DFT results

Compound & Symmetry & Functional & Result \\
\hline
La3SbSe2 & P-3m1, #164 & r²SCAN+rVV10 & elastic constant (C11) 115 GPa; elastic constant (C12) 37.0 GPa; elastic constant (C13) 54.3 GPa; elastic constant (C33) 95.8 GPa; elastic constant (C44) 57.7 GPa; elastic constant (C14) 25.5 GPa \\
CuIn4SbS8 & R3m & r2SCAN & absorption of a small sphere in water (400 to 700 nm) 5.6 μm²/μm³; absorption of a small sphere in water (700 to 1350 nm) 0.48 μm²/μm³ \\
In2Sr3As4 & Pnnm, #58 & r²SCAN + spin-orbit coupling & valence split off energy 0.25 eV; valence spin splitting 0.00 meV; valence spin splitting coefficient α 0.00 eV Å; conduction spin splitting 0.00 meV; conduction spin splitting coefficient α 0.00 eV Å \\
HfO(SO4) & C2/c & r2SCAN & nearest neighbours (S–O) 1.45 Å; nearest neighbours (Hf–O) 1.91 Å \\